At the r2SCAN+rVV10 level, HNO3 adsorbed on the α-cristobalite SiO2 (101) surface (4.9 single silanols nm⁻²) (undissociated, 0.61 molecules/nm²) shows a minimum H···O distance of the O–H···O hydrogen bonds donated by the adsorbate of 1.60 Å, a largest-magnitude change in O-H bond length on adsorption (signed) of 0.040 Å and a largest-magnitude change in N-O bond length on adsorption (signed) of -0.038 Å.